[PBEsol ΔSCF on r²SCAN+rVV10 geometries] clean α-Al₂O₃(0001) surface, Cl atom (in Cl5Si2; bonded to Si, and to Al of the surface; Cl-Si 2.20 Å, Cl-surface Al 2.51 Å; one of 2 alike) of reacted Si2Cl6 (split into Cl5Si2 (on Al and O) and Cl (on Al)), adsorbed at an areal density of 0.73/nm² (remark: not checked against measurements; other products may be lower): core-level Cl 2p3/2 binding-energy shift (relative to Cl bonded to Si in gaseous Si2Cl6) = -2.08 eV
[PBEsol ΔSCF on r²SCAN+rVV10 geometries] bare Mo(110), Cl atom (in C10H9ClHf; bonded to Hf, and to 3 Mo of the surface) of reacted HfCp2Cl2 (split into C10H9ClHf (on Mo), H (on Mo) and Cl (on Mo)), coverage 0.89 per nm² (remark: not checked against measurements; other products may be lower): core-level Cl 2p3/2 binding-energy shift (relative to Cl bonded to Hf in gaseous HfCp2Cl2, after adding the adsorbate-free surface's work function) = 0.26 eV
[r²SCAN ΔSCF on r²SCAN+rVV10 geometries] adsorbate-free Cu(111), Cl atom (bonded to Mo) of intact adsorbed MoCl5, adsorbed at an areal density of 1.14/nm² (remark: not checked against measurements; a charge-transfer final state, so the main line may lie higher; may include a change of magnetic state): core-level Cl 2p3/2 binding-energy shift (relative to Cl bonded to H in gaseous HCl, after adding the adsorbate-free surface's work function) = -5.31 eV, final-state (screening) part of the Cl 2p3/2 shift (relative to Cl bonded to H in gaseous HCl, after adding the adsorbate-free surface's work function) = -3.91 eV
[PBEsol ΔSCF on r²SCAN+rVV10 geometries] hydroxylated monoclinic HfO₂(1̄11) surface (2.3 terminal OH/nm², 2.3 bridging OH/nm²), Cl atom (in Cl3Zr; bonded to Zr, and to Hf of the surface; Cl-Zr 2.61 Å, Cl-surface Hf 2.71 Å) of the adsorbed product of the step O-H* + ZrCl4 → O-ZrCl3* + HCl, adsorbed at an areal density of 0.76/nm² (remark: not checked against measurements; the product may have lower forms): core-level Cl 2p3/2 binding-energy shift (relative to Cl bonded to Zr in gaseous ZrCl4) = -2.49 eV
[PBEsol ΔSCF on r²SCAN+rVV10 geometries] (111) surface of TiN with a full oxygen overlayer where the next nitrogen layer would lie and hydrogen on every third oxygen atom, Cl atom (bonded to Mo; accepting an H bond from O; one of 3 alike) of intact adsorbed MoCl5, adsorbed at an areal density of 1.08/nm² (remark: not checked against measurements; an idealized termination; may be in another magnetic state; a bond of the surface opens): core-level Cl 2p3/2 binding-energy shift (relative to Cl bonded to H in gaseous HCl, after adding the adsorbate-free surface's work function) = -6.13 eV
[PBEsol ΔSCF on r²SCAN+rVV10 geometries] α-cristobalite SiO2(101) with 2.4 OSiMe3 and 2.4 OH per nm², Cl atom (bonded to B; one of 3 alike) of intact adsorbed BCl3, coverage 0.61 per nm² (remark: not checked against measurements; one of several forms of this termination; at best metastable, as a reacted form is lower): core-level Cl 2p3/2 binding-energy shift (relative to Cl bonded to B in gaseous BCl3) = -2.61 eV
[HSE06 ΔSCF on r²SCAN+rVV10 geometries] clean GaAs(110) surface, Cl atom (bonded to Ga of the surface) of reacted SiH2Cl2 (split into ClH2Si (on As) and Cl (on Ga)), adsorbed at an areal density of 0.74/nm² (remark: not checked against measurements; other products may be lower): core-level Cl 2p3/2 binding-energy shift (relative to Cl bonded to Si in gaseous SiH2Cl2) = -3.60 eV
[RPBE ΔSCF on r²SCAN+rVV10 geometries] adsorbate-free Co(0001), Cl atom (in Cl2Si; bonded to Si) of reacted Si2Cl6 (split into Cl3Si2 (on Co) and 3 × Cl (on Co)), adsorbed at an areal density of 1.19/nm² (remark: not checked against measurements; other products may be lower): core-level Cl 2p3/2 binding-energy shift (relative to Cl bonded to Si in gaseous Si2Cl6, after adding the adsorbate-free surface's work function) = -2.60 eV
[r²SCAN ΔSCF on r²SCAN+rVV10 geometries] Ir(111), with a quarter layer of O in fcc hollows (2×2), Cl atom (in Cl4Ta; bonded to Ta, and to Ir of the surface; Cl-Ta 2.56 Å, Cl-surface Ir 2.40 Å; one of 2 alike) of reacted TaCl5 (split into Cl4Ta (on Ir and O) and Cl (on Ir)), coverage 0.98 per nm² (remark: not checked against measurements; other products may be lower): core-level Cl 2p3/2 binding-energy shift (relative to Cl bonded to Ta in gaseous TaCl5, the mean over its unlike such atoms, after adding the adsorbate-free surface's work function) = -2.24 eV, initial-state part of the Cl 2p3/2 shift (relative to Cl bonded to Ta in gaseous TaCl5, the mean over its unlike such atoms, after adding the adsorbate-free surface's work function) = 0.24 eV, final-state (screening) part of the Cl 2p3/2 shift (relative to Cl bonded to Ta in gaseous TaCl5, the mean over its unlike such atoms, after adding the adsorbate-free surface's work function) = -2.48 eV
[PBEsol ΔSCF on r²SCAN+rVV10 geometries] dimerized (100) surface of Si₀.₅Ge₀.₅ with (2×1) periodicity and one hydrogen atom adsorbed on each dimer atom, Cl atom (bonded to Si of the surface) of reacted GeCl4 (split into Cl3Ge (on Ge) and Cl (on Si)), adsorbed at an areal density of 0.82/nm² (remark: not checked against measurements; one random arrangement of the alloy; other products may be lower): core-level Cl 2p3/2 binding-energy shift (relative to Cl bonded to Ge in gaseous GeCl4) = -2.73 eV
[PBEsol ΔSCF on r²SCAN+rVV10 geometries] bare C54-TiSi2(001), Cl atom (bonded to Ti of the surface) of reacted SiMe3Cl (split into C3H9Si (on Si and Ti) and Cl (on Ti)), coverage 0.64 per nm² (remark: not checked against measurements; the thin slab distorts; the surface is metastable, as it has a lower form; other products may be lower): core-level Cl 2p3/2 binding-energy shift (relative to Cl bonded to Si in gaseous SiMe3Cl, after adding the adsorbate-free surface's work function) = -3.27 eV
[r²SCAN ΔSCF on r²SCAN+rVV10 geometries] bare β-Ga₂O₃ (010) surface, Cl atom (bonded to 2 Ga of the surface) of the adsorbed product of the step HfCl4 → HfCl3* + Cl*, adsorbed at an areal density of 0.73/nm² (remark: not checked against measurements; the surface is metastable, as it has a lower form; the product may have lower forms): core-level Cl 2p3/2 binding-energy shift (relative to Cl bonded to Hf in gaseous HfCl4) = -0.74 eV, initial-state part of the Cl 2p3/2 shift (relative to Cl bonded to Hf in gaseous HfCl4) = 0.60 eV, final-state (screening) part of the Cl 2p3/2 shift (relative to Cl bonded to Hf in gaseous HfCl4) = -1.34 eV
[HSE06 ΔSCF on r²SCAN+rVV10 geometries] hydroxylated anatase TiO₂(001) surface (4.7 terminal OH/nm²), Cl atom (in Cl3Ti; bonded to Ti, and to Ti of the surface) of the adsorbed product of the step O-H* + TiCl4 → O-TiCl3* + HCl, adsorbed at an areal density of 0.78/nm² (remark: not checked against measurements; the real surface's full reconstruction is left out; the product may have lower forms): core-level Cl 2p3/2 binding-energy shift (relative to Cl bonded to Ti in gaseous TiCl4) = -1.77 eV
[RPBE ΔSCF on r²SCAN+rVV10 geometries] bare Pnma-NiSi(010) (shortest cell edge along b), Cl atom (bonded to Si of the surface) of reacted SiCl2 (split into ClSi (on Ni and Si) and Cl (on Si)), adsorbed at an areal density of 0.89/nm² (remark: not checked against measurements; the thin slab distorts; the surface is metastable, as it has a lower form; other products may be lower): core-level Cl 2p3/2 binding-energy shift (relative to Cl bonded to Si in gaseous SiCl2, after adding the adsorbate-free surface's work function) = -2.92 eV
[HSE06 ΔSCF on r²SCAN+rVV10 geometries] bare Si(100), with buckled dimers (p(2×2)), Cl atom (bonded to Si of the surface) of reacted SiH3Cl (split into SiH3 (on Si) and Cl (on Si)), coverage 0.85 per nm² (remark: not checked against measurements; other products may be lower): core-level Cl 2p3/2 binding-energy shift (relative to Cl bonded to Si in gaseous SiH3Cl) = -2.27 eV
[HSE06 ΔSCF on r²SCAN+rVV10 geometries] clean InP(110) surface, Cl atom (bonded to In of the surface) of the adsorbed product of the step MoO2Cl2 → MoO2Cl* + Cl*, adsorbed at an areal density of 0.68/nm² (remark: not checked against measurements; the product may have lower forms): core-level Cl 2p3/2 binding-energy shift (relative to Cl bonded to Mo in gaseous MoO2Cl2) = -4.00 eV
[PBEsol ΔSCF on r²SCAN+rVV10 geometries] β-Si₃N₄(0001) (6.0 NH₂/nm², 6.0 NH/nm²), Cl atom (bonded to Zr; accepting an H bond from N; one of 3 alike) of intact adsorbed ZrCl4, adsorbed at an areal density of 0.67/nm² (remark: not checked against measurements): core-level Cl 2p3/2 binding-energy shift (relative to Cl bonded to Zr in gaseous ZrCl4) = -2.59 eV
[r²SCAN ΔSCF on r²SCAN+rVV10 geometries] Ru(0001) surface with a monolayer of hydrogen adsorbed at fcc hollow sites, Cl atom (bonded to Al; one of 3 alike) of intact adsorbed AlCl3, adsorbed at an areal density of 0.99/nm² (remark: not checked against measurements): core-level Cl 2p3/2 binding-energy shift (relative to Cl bonded to Al in gaseous AlCl3, after adding the adsorbate-free surface's work function) = -3.54 eV, initial-state part of the Cl 2p3/2 shift (relative to Cl bonded to Al in gaseous AlCl3, after adding the adsorbate-free surface's work function) = -1.44 eV, final-state (screening) part of the Cl 2p3/2 shift (relative to Cl bonded to Al in gaseous AlCl3, after adding the adsorbate-free surface's work function) = -2.10 eV
[HSE06 ΔSCF on r²SCAN+rVV10 geometries] bare amorphous InGaZnO₄ substrate, Cl atom (in CH3AlCl; bonded to Al) of reacted AlMe2Cl (split into CH3AlCl (on O) and CH3 (on O)), adsorbed at an areal density of 0.86/nm² (remark: not checked against measurements; one small patch, and a learned potential made the glass; other products may be lower): core-level Cl 2p3/2 binding-energy shift (relative to Cl bonded to Al in gaseous AlMe2Cl) = -0.66 eV
[PBEsol ΔSCF on r²SCAN+rVV10 geometries] uncovered (111) face of CoSi₂ with a terminal silicon–cobalt–silicon trilayer, Cl atom (bonded to Ta; Cl-Ta 2.28 Å; one of 2 alike) of intact adsorbed TaCl5, adsorbed at an areal density of 0.91/nm² (remark: not checked against measurements; at best metastable, as a reacted form is lower): core-level Cl 2p3/2 binding-energy shift (relative to Cl bonded to Ta in gaseous TaCl5, 2.32 Å from its heavy neighbour, after adding the adsorbate-free surface's work function) = -1.85 eV
[PBEsol ΔSCF on r²SCAN+rVV10 geometries] adsorbate-free W(110), Cl atom (in Cl3Mo; bonded to Mo, and to 2 W of the surface) of the adsorbed product of the step MoCl4* → MoCl3* + Cl* (earlier: MoCl5 dissociates at its bond to Cl), adsorbed at an areal density of 0.88/nm² (remark: not checked against measurements; the product may have lower forms): core-level Cl 2p3/2 binding-energy shift (relative to Cl bonded to H in gaseous HCl, after adding the adsorbate-free surface's work function) = -3.55 eV
[HSE06 ΔSCF on r²SCAN+rVV10 geometries] hydroxylated MgO(111) surface with 13.1 bridging OH groups per nm², Cl atom (bonded to Si; one of 2 alike) of intact adsorbed SiCl4, adsorbed at an areal density of 1.09/nm² (remark: not checked against measurements; a bond of the surface opens): core-level Cl 2p3/2 binding-energy shift (relative to Cl bonded to Si in gaseous SiCl4) = -4.48 eV
[r²SCAN ΔSCF on r²SCAN+rVV10 geometries] adsorbate-free Rh(111), Cl atom (bonded to 3 Rh of the surface) of adsorbed atomic Cl, adsorbed at an areal density of 1.01/nm² (remark: not checked against measurements): core-level Cl 2p3/2 binding-energy shift (relative to Cl bonded to H in gaseous HCl, after adding the adsorbate-free surface's work function) = -3.61 eV, initial-state part of the Cl 2p3/2 shift (relative to Cl bonded to H in gaseous HCl, after adding the adsorbate-free surface's work function) = 1.04 eV, final-state (screening) part of the Cl 2p3/2 shift (relative to Cl bonded to H in gaseous HCl, after adding the adsorbate-free surface's work function) = -4.65 eV
[r²SCAN ΔSCF on r²SCAN+rVV10 geometries] clean RuAl(110) surface, Cl atom (bonded to Al and 2 Ru of the surface) of reacted MoOCl4 (split into Cl3MoO (on Al and Ru) and Cl (on Al and Ru)), adsorbed at an areal density of 1.00/nm² (remark: not checked against measurements; other products may be lower): core-level Cl 2p3/2 binding-energy shift (relative to Cl bonded to Mo in gaseous MoOCl4, after adding the adsorbate-free surface's work function) = -2.35 eV, initial-state part of the Cl 2p3/2 shift (relative to Cl bonded to Mo in gaseous MoOCl4, after adding the adsorbate-free surface's work function) = 0.06 eV, final-state (screening) part of the Cl 2p3/2 shift (relative to Cl bonded to Mo in gaseous MoOCl4, after adding the adsorbate-free surface's work function) = -2.41 eV